r2SCAN molecular dynamics run on α-quartz SiO2(0001) (9.7 geminal silanols per nm²) with 9.7 OH per nm² replaced by Cl, one impact of a neutral 50 eV Ar atom, at normal incidence onto a 0 K slab, aimed 0.1 Å from the highest Si, flight line 1.31 Å from Cl (height 1.5 Å above the top) and 0.10 Å from Si (at the top) (remark: not checked against measurements; one trajectory, not a mean) finished: rotational and vibrational kinetic energy of the Cl2 ejected from the front (as it comes clear) = 1.57 eV